HISS gives the oxygen vacancy with an added nitrogen atom near the interface of amorphous Al₂O₃ deposited on β-Ga₂O₃(2̄01) (0.7 Å into the amorphous Al2O3 from interface 2) (remark: one site in one model; a metastable level in HSE06; the same calculation in HSE06 missed its lab check) a (+2/+1) charge-state transition level above the valence-band edge of β-Ga₂O₃ of 2.35 eV.

DFT (r2SCAN) predicts that an O vacancy near the interface of amorphous SiO2 on β-Ga2O3(-201) (6.1 Å into the β-Ga2O3 from interface 2, at a site bonded to 4 Ga) (remark: one site in one model; not converged with the cell's size; an unsure charge correction; the same calculation in HSE06 missed its lab check) has a (+2/0) charge-state transition level above the valence-band edge of β-Ga₂O₃ of 2.17 eV.